Task: estimate the GGA-PBEsol result for tetragonal Zr4NiCu [No. 97].
Answer: formation energy -0.24 eV per atom

Q: What does LDA give for tetragonal Zn2CrS4 [No. 121] (remark: doubtful: it includes the strain energy of another functional's geometry)?
A: The formation energy is -0.55 eV per atom.